DFT results

Task: estimate the r²SCAN+rVV10 result for KTh2SbSe3 in Cc.
Answer: volumetric mass density 7.42 g/cm3, formation energy ΔE_cp relative to the most competing phases 108 meV per atom and cohesive energy per atom 5.12 eV atom⁻¹

Task: estimate the r2SCAN meta-GGA result for La3Co2Sn7 in Cmmm.
Answer: volumetric mass density 7.64 g/cm3, formation energy ΔE_cp relative to the most competing phases 4 meV per atom, cohesive energy per atom 4.22 eV atom⁻¹ and total DOS at the Fermi energy 0.60 per eV per atom

Q: What does r²SCAN+rVV10 give for Pb2PO3F3 in Cc?
A: The volumetric mass density is 7.00 g/cm3, the formation energy ΔE_cp relative to the most competing phases is 2 meV per atom and the cohesive energy per atom is 4.74 eV atom⁻¹.

Task: estimate the r2SCAN meta-GGA result for LiMgAs in F-43m.
Answer: volumetric mass density 3.01 g/cm3, formation energy ΔE_cp relative to the most competing phases -88 meV per atom and cohesive energy per atom 2.95 eV atom⁻¹

Q: What does DFT (PBE) give for Pb2(BO3)Br in P321?
A: The volumetric mass density is 6.01 g/cm3, the formation energy ΔE_cp relative to the most competing phases is -33 meV per atom and the cohesive energy per atom is 4.91 eV atom⁻¹.

Q: What does r2SCAN meta-GGA give for PbCu(OH)4 in P1?
A: The volumetric mass density is 5.14 g/cm3, the formation energy ΔE_cp relative to the most competing phases is 49 meV per atom and the cohesive energy per atom is 3.72 eV atom⁻¹.

Task: estimate the DFT (PBE) result for MnSn in P63/mmc.
Answer: volumetric mass density 7.17 g/cm3, formation energy ΔE_cp relative to the most competing phases 164 meV per atom, cohesive energy per atom 3.38 eV atom⁻¹ and total DOS at the Fermi energy 0.69 per eV per atom

Task: estimate the r²SCAN+rVV10 result for RbNbO3 (rubidium niobate) in P4mm.
Answer: volumetric mass density 5.54 g/cm3, formation energy ΔE_cp relative to the most competing phases -56 meV per atom and cohesive energy per atom 5.99 eV atom⁻¹

As measured, ZrSe2 (P-3m1) has a density of 5.47 g/cm³.
Q: What does optB86b-vdW give for 1T-ZrSe2 in P-3m1?
A: The volumetric mass density is 5.49 g/cm3 and the formation energy ΔE_cp relative to the most competing phases is -89 meV per atom.

In experiments on P4N4Br8 (Pnma), the density is 3.182 g/cm³ (293 K).
Q: What does r²SCAN+rVV10 give for P4N4Br8 in I-4?
A: The volumetric mass density is 3.35 g/cm3, the formation energy ΔE_cp relative to the most competing phases is 15 meV per atom and the cohesive energy per atom is 3.22 eV atom⁻¹.

Q: What does r2SCAN meta-GGA give for Ba4Bi2O in I4/mmm?
A: The volumetric mass density is 6.21 g/cm3, the formation energy ΔE_cp relative to the most competing phases is 6 meV per atom and the cohesive energy per atom is 3.92 eV atom⁻¹.

Q: What does r²SCAN+U+rVV10 give for CuFeCl6 in P-1?
A: The volumetric mass density is 3.13 g/cm3, the formation energy ΔE_cp relative to the most competing phases is 103 meV per atom and the total DOS at the Fermi energy is 0.39 per eV per atom.

Experimentally, SrRuO3 (orthorhombic, Pnma) has a density of 6.484 g/cm³.
Q: What does r2SCAN meta-GGA give for SrRuO3 in Imma?
A: The volumetric mass density is 6.48 g/cm3, the formation energy ΔE_cp relative to the most competing phases is -16 meV per atom, the cohesive energy per atom is 5.37 eV atom⁻¹ and the total DOS at the Fermi energy is 0.22 per eV per atom.

Task: estimate the DFT (PBEsol) result for Cr3N in P6322.
Answer: volumetric mass density 7.14 g/cm3 and total DOS at the Fermi energy 0.90 per eV per atom

Task: estimate the r²SCAN+U result for CsGaO2 in Fmm2.
Answer: volumetric mass density 4.43 g/cm3

Q: What does DFT (PBE) give for Ba2LaMoO6 in Fm-3m?
A: The volumetric mass density is 6.17 g/cm3, the formation energy ΔE_cp relative to the most competing phases is 35 meV per atom, the cohesive energy per atom is 6.01 eV atom⁻¹ and the total DOS at the Fermi energy is 0.38 per eV per atom.

Q: What does r2SCAN meta-GGA give for Li2CrO2 in Immm?
A: The volumetric mass density is 3.26 g/cm3, the formation energy ΔE_cp relative to the most competing phases is 61 meV per atom and the cohesive energy per atom is 4.49 eV atom⁻¹.

Task: estimate the r²SCAN+D4 result for CN2S2Cl2 in Pbcm.
Answer: volumetric mass density 2.16 g/cm3 and formation energy ΔE_cp relative to the most competing phases 224 meV per atom

Q: What does r²SCAN+U give for VClF2 in C2/c?
A: The volumetric mass density is 2.99 g/cm3 and the formation energy ΔE_cp relative to the most competing phases is 74 meV per atom.

In experiments on BaFeO3 (perovskite type), the density is 6.303 g/cm³ (X-ray cell volume).
Q: What does r2SCAN meta-GGA give for BaFeO3 in R3m?
A: The volumetric mass density is 6.16 g/cm3, the formation energy ΔE_cp relative to the most competing phases is -69 meV per atom and the cohesive energy per atom is 5.31 eV atom⁻¹.

Task: estimate the r2SCAN meta-GGA result for Gd2Ru3Os in P63/mmc.
Answer: volumetric mass density 12.47 g/cm3, formation energy ΔE_cp relative to the most competing phases 7 meV per atom, cohesive energy per atom 6.09 eV atom⁻¹ and total DOS at the Fermi energy 0.95 per eV per atom

Task: estimate the DFT (PBE) result for Ni2Ta4O11 in P1.
Answer: volumetric mass density 7.90 g/cm3, formation energy ΔE_cp relative to the most competing phases 157 meV per atom and cohesive energy per atom 6.77 eV atom⁻¹

Task: estimate the r2SCAN meta-GGA result for KCrSe2 in Fd-3m.
Answer: volumetric mass density 4.46 g/cm3, formation energy ΔE_cp relative to the most competing phases 84 meV per atom and cohesive energy per atom 3.39 eV atom⁻¹

Task: estimate the r2SCAN meta-GGA result for K2GdAlTe4 in I-42m.
Answer: volumetric mass density 4.59 g/cm3, formation energy ΔE_cp relative to the most competing phases 110 meV per atom and cohesive energy per atom 3.50 eV atom⁻¹